Crystal	Symmetry	Method	Remark	ΔE_mix vs. Fd-3m In2Si2O7 and Fd-3m In2Ge2O7 [meV per atom]
In4SiGe3O14	R-3m	MACE-MPA-0 (machine-learned potential)	doubtful: the cell and its end members may not have kept one structure	-1.192
In2SiGeO7	Imma	r2SCAN+D3(BJ)-ATM	doubtful: the cell and its end members may not have kept one structure	-1.798